Computed values

H at the Cu(111)/Al-terminated wurtzite AlN(0001) coincidence interface, lowest-energy site, one solute atom per 0.72 nm², 13:9 surface unit cell match, twist angle 13.9°, AlN strain -2.2% and -2.2%; r2SCAN (remark: an idealized interface, with no sites tried inside the AlN); shortest H-Al distance from the solute: 1.78 Å; Bader charge of the H solute: -0.60 e